Computed values

the reaction RhCl(CO)2* + Al* → Rh(CO)2* + AlCl* on Rh(111) precovered with 11.9 Al per nm² (1.01 nm² cell) was studied in optB88-vdW//rev-vdW-DF2 (remark: the same calculation in rev-vdW-DF2 missed its lab check on clean surfaces' barriers; a bond is so stretched that an adsorbate may be little more than its pieces; an adsorbed state may be short-lived; it may split as it lands; the surface itself rearranges; the layer rearranges into a higher form than its reference, and a lower one may exist; the search may have missed a lower arrangement of the layer; the barrier may be too low, as DFT didn't follow the whole path; no saddle, as the path falls straight to the products), where its E_max(proposed path) − ΣE(separately adsorbed reactants) equals 0.16 eV.